DFT results

[DFT (r2SCAN)] TiNb6Mo5 (Cmmm): Bader volume averaged over Ti sites = 11.3 Å³, Bader volume averaged over Nb sites = 15.9 Å³, Bader volume averaged over Mo sites = 18.9 Å³
[DFT (r2SCAN)] CoNi4Ga5 (P4/mmm): Bader volume averaged over Co sites = 11.9 Å³, Bader volume averaged over Ni sites = 12.0 Å³, Bader volume averaged over Ga sites = 11.8 Å³
[r2SCAN+U] Bi2MnF11 (C2/c): Bader volume averaged over Bi sites = 15.4 Å³, Bader volume averaged over Mn sites = 6.2 Å³, Bader volume averaged over F sites = 14.8 Å³
[DFT (r2SCAN)] ZrV3C (Pnma): Bader volume averaged over Zr sites = 15.4 Å³, Bader volume averaged over V sites = 12.7 Å³, Bader volume averaged over C sites = 11.6 Å³
[DFT (r2SCAN)] Ba6Au3Zn (P21/m): Bader volume averaged over Ba sites = 40.1 Å³, Bader volume averaged over Au sites = 44.9 Å³, Bader volume averaged over Zn sites = 46.6 Å³
[DFT (r2SCAN)] Sc6Pd5 (Cmmm): Bader volume averaged over Sc sites = 11.9 Å³, Bader volume averaged over Pd sites = 27.7 Å³
[DFT (r2SCAN)] Sr2SnS3F2 (Pnma): Bader volume averaged over Sr sites = 17.4 Å³, Bader volume averaged over Sn sites = 17.0 Å³, Bader volume averaged over S sites = 29.6 Å³, Bader volume averaged over F sites = 14.0 Å³
[DFT (r2SCAN)] Sr2ZnMoO6 (P21/c): Bader volume averaged over Sr sites = 15.7 Å³, Bader volume averaged over Zn sites = 8.4 Å³, Bader volume averaged over Mo sites = 8.2 Å³, Bader volume averaged over O sites = 12.7 Å³
[DFT (r2SCAN)] AgAu4Zn3 (I4/mmm): Bader volume averaged over Ag sites = 15.8 Å³, Bader volume averaged over Au sites = 19.6 Å³, Bader volume averaged over Zn sites = 11.5 Å³
[r2SCAN+U] Ac3NiGa2O9 (P-3m1): Bader volume averaged over Ni sites = 7.3 Å³, Bader volume averaged over Ga sites = 6.5 Å³, Bader volume averaged over Ac sites = 19.6 Å³, Bader volume averaged over O sites = 11.5 Å³
[DFT (r2SCAN)] Ca2Ni3Sn2 (Pmma): Bader volume averaged over Ca sites = 15.0 Å³, Bader volume averaged over Ni sites = 17.1 Å³, Bader volume averaged over Sn sites = 31.2 Å³
[DFT (r2SCAN)] Sr2Pt2Ge (Fdd2): Bader volume averaged over Sr sites = 19.2 Å³, Bader volume averaged over Pt sites = 28.4 Å³, Bader volume averaged over Ge sites = 23.2 Å³
[DFT (r2SCAN)] La2MnRh3As4 (P-4m2): Bader volume averaged over La sites = 21.2 Å³, Bader volume averaged over Mn sites = 13.4 Å³, Bader volume averaged over Rh sites = 18.9 Å³, Bader volume averaged over As sites = 19.3 Å³
[DFT (r2SCAN)] NbCuIn (I4mm): Bader volume averaged over Nb sites = 16.6 Å³, Bader volume averaged over Cu sites = 14.6 Å³, Bader volume averaged over In sites = 19.1 Å³
[DFT (r2SCAN)] BaSc(BO3)2 (C2/c): Bader volume averaged over Ba sites = 24.5 Å³, Bader volume averaged over Sc sites = 8.5 Å³, Bader volume averaged over B sites = 1.6 Å³, Bader volume averaged over O sites = 16.2 Å³
[DFT (r2SCAN)] La2Au4SnBi (P-3m1): Bader volume averaged over La sites = 21.8 Å³, Bader volume averaged over Au sites = 25.0 Å³, Bader volume averaged over Sn sites = 25.8 Å³, Bader volume averaged over Bi sites = 28.7 Å³
[DFT (r2SCAN)] La12Cu5Bi (Immm): Bader volume averaged over La sites = 30.5 Å³, Bader volume averaged over Cu sites = 25.9 Å³, Bader volume averaged over Bi sites = 47.6 Å³
[DFT (r2SCAN)] yttrium formate (R3m): Bader volume averaged over Y sites = 12.5 Å³, Bader volume averaged over H sites = 4.2 Å³, Bader volume averaged over C sites = 5.7 Å³, Bader volume averaged over O sites = 13.5 Å³
[r2SCAN+rVV10] C11H14O2S (P21): Bader volume averaged over C sites = 9.7 Å³, Bader volume averaged over H sites = 6.2 Å³, Bader volume averaged over O sites = 16.4 Å³, Bader volume averaged over S sites = 16.9 Å³
[r2SCAN+rVV10] LaInTe2 (Amm2): Bader volume averaged over La sites = 23.1 Å³, Bader volume averaged over In sites = 24.0 Å³, Bader volume averaged over Te sites = 38.5 Å³
[DFT (r2SCAN)] ordered Hf0.5Ti0.5Rh (Fm-3m): Bader volume averaged over Hf sites = 12.8 Å³, Bader volume averaged over Ti sites = 10.0 Å³, Bader volume averaged over Rh sites = 20.6 Å³
[r2SCAN+rVV10] SnTe (Pm-3m): Bader volume averaged over Sn sites = 24.6 Å³, Bader volume averaged over Te sites = 32.7 Å³
[DFT (r2SCAN)] Ag2GaS3 (Imm2): Bader volume averaged over Ag sites = 21.1 Å³, Bader volume averaged over Ga sites = 12.6 Å³, Bader volume averaged over S sites = 25.5 Å³
[r2SCAN+rVV10] Hg3Tl2S2 (Cmmm): Bader volume averaged over Hg sites = 33.8 Å³, Bader volume averaged over Tl sites = 27.9 Å³, Bader volume averaged over S sites = 26.8 Å³
[DFT (r2SCAN)] Pd2Cu8Zn (P-1): Bader volume averaged over Pd sites = 15.7 Å³, Bader volume averaged over Cu sites = 11.6 Å³, Bader volume averaged over Zn sites = 11.4 Å³
[r2SCAN+rVV10] Cs2As2Te5 (P-1): Bader volume averaged over Cs sites = 40.4 Å³, Bader volume averaged over As sites = 27.0 Å³, Bader volume averaged over Te sites = 42.8 Å³
[DFT (r2SCAN)] La2Mg4FeCu (Amm2): Bader volume averaged over La sites = 28.0 Å³, Bader volume averaged over Mg sites = 13.3 Å³, Bader volume averaged over Fe sites = 41.9 Å³, Bader volume averaged over Cu sites = 37.0 Å³
[r2SCAN+rVV10] Ba3Th2ZrAs6 (C2/m): Bader volume averaged over Ba sites = 28.0 Å³, Bader volume averaged over Th sites = 23.5 Å³, Bader volume averaged over Zr sites = 15.7 Å³, Bader volume averaged over As sites = 35.6 Å³
[r2SCAN+rVV10] BaBi3 (Cmcm): Bader volume averaged over Ba sites = 28.2 Å³, Bader volume averaged over Bi sites = 38.5 Å³
[DFT (r2SCAN)] LaPd5Al2 (Immm): Bader volume averaged over La sites = 21.7 Å³, Bader volume averaged over Pd sites = 21.0 Å³, Bader volume averaged over Al sites = 7.0 Å³
[DFT (r2SCAN)] Cs2TlRh3F12 (R-3m): Bader volume averaged over Cs sites = 37.0 Å³, Bader volume averaged over Tl sites = 27.9 Å³, Bader volume averaged over Rh sites = 12.1 Å³, Bader volume averaged over F sites = 14.2 Å³
[DFT (r2SCAN)] Sr2PdCu4Ga3 (P-4m2): Bader volume averaged over Sr sites = 18.2 Å³, Bader volume averaged over Pd sites = 21.9 Å³, Bader volume averaged over Cu sites = 17.5 Å³, Bader volume averaged over Ga sites = 19.4 Å³